Simulation summary

When hexagonal Sc6MnSn2 [P-62m, hexagonal] is calculated with r2SCAN, the mean interband ε2 from 800 to 2500 nm is 28. We ran r2SCAN+rVV10 on Ta2WTe6 [C2/m] and found that its mean interband ε2 from 800 to 2500 nm is 13. When monoclinic Sr2RhSb2 [C2/m, monoclinic] is calculated with r2SCAN+rVV10, the mean interband ε2 from 800 to 2500 nm is 18. We ran r2SCAN+rVV10 on monoclinic Sc5ZrSb6 [C2/m, monoclinic] and found that its mean interband ε2 from 800 to 2500 nm is 11. We ran r2SCAN on hexagonal Ti5Ge3N [P6_3/mcm, hexagonal] and found that its mean interband ε2 from 800 to 2500 nm is 29. When orthorhombic HfTa4B6 [Cmmm, orthorhombic] is calculated with r2SCAN, the mean interband ε2 from 800 to 2500 nm is 40. We ran r2SCAN on orthorhombic Mg2Co5B4 [Fmmm, orthorhombic] and found that its mean interband ε2 from 800 to 2500 nm is 31. When tetragonal Zr2TaC3 [I4/mmm, tetragonal] is calculated with r2SCAN, the mean interband ε2 from 800 to 2500 nm is 9.2. We ran r2SCAN on tetragonal Mg4Pd15Sn [P4/mmm, tetragonal] and found that its mean interband ε2 from 800 to 2500 nm is 44. When monoclinic CaAgGe2 [P2_1/m, monoclinic] is calculated with r2SCAN, the mean interband ε2 from 800 to 2500 nm is 20. When monoclinic Ca3Ir2Ge4 [C2/m, monoclinic] is calculated with r2SCAN, the mean interband ε2 from 800 to 2500 nm is 25. When monoclinic Ca3Ga4Ge4 [C2/m, monoclinic] is calculated with r2SCAN, the mean interband ε2 from 800 to 2500 nm is 19. When tetragonal Y4TiCo5 [P4/mmm, tetragonal] is calculated with r2SCAN, the mean interband ε2 from 800 to 2500 nm is 13. When tetragonal Ca2InAl [P4/mmm, tetragonal] is calculated with r2SCAN, the mean interband ε2 from 800 to 2500 nm is 10. When IrPtGe6S2 [P-1] is calculated with r2SCAN, the mean interband ε2 from 800 to 2500 nm is 14. We ran r2SCAN on orthorhombic RhIr3 [Cmmm, orthorhombic] and found that its mean interband ε2 from 800 to 2500 nm is 54. We ran r2SCAN on tetragonal ScTiAu4Al2 [P4/mmm, tetragonal] and found that its mean interband ε2 from 800 to 2500 nm is 30. We ran r2SCAN on orthorhombic Sr2Au3P [Pmm2, orthorhombic] and found that its mean interband ε2 from 800 to 2500 nm is 11. When Mn3Pd4Ge [I4/mmm] is calculated with r2SCAN, the mean interband ε2 from 800 to 2500 nm is 39. We ran r2SCAN on monoclinic Co3Ir2 [C2/m, monoclinic] and found that its mean interband ε2 from 800 to 2500 nm is 52. When monoclinic Rh2Al9 [P2_1/c, monoclinic] is calculated with r2SCAN, the mean interband ε2 from 800 to 2500 nm is 41. We ran r2SCAN on monoclinic Ti3TaMn [C2/m, monoclinic] and found that its mean interband ε2 from 800 to 2500 nm is 41. When tetragonal Mg2Pt9Ga [P4/mmm, tetragonal] is calculated with r2SCAN, the mean interband ε2 from 800 to 2500 nm is 40. We ran r2SCAN on tetragonal ScCr2Al4 [I4/mmm, tetragonal] and found that its mean interband ε2 from 800 to 2500 nm is 22. We ran r2SCAN on ThNi2Si2 [I4/mmm] and found that its mean interband ε2 from 800 to 2500 nm is 20. We ran r2SCAN on orthorhombic La2Rh5Ge4 [Fmmm, orthorhombic] and found that its mean interband ε2 from 800 to 2500 nm is 34. We ran r2SCAN on hexagonal Sc3Mg3PtSi2 [P-62m, hexagonal] and found that its mean interband ε2 from 800 to 2500 nm is 28. We ran r2SCAN on SrMgInAl2 [Imm2] and found that its mean interband ε2 from 800 to 2500 nm is 21. We ran r2SCAN on hexagonal DyMn6Ge6 [P6/mmm, hexagonal] and found that its mean interband ε2 from 800 to 2500 nm is 34. When hexagonal ThBeSn [P6_3/mmc, hexagonal] is calculated with r2SCAN, the mean interband ε2 from 800 to 2500 nm is 32. We ran r2SCAN on hexagonal V4C2PS [P-6m2, hexagonal] and found that its mean interband ε2 from 800 to 2500 nm is 47. When orthorhombic HfGe2 [Fddd, orthorhombic] is calculated with r2SCAN, the mean interband ε2 from 800 to 2500 nm is 31.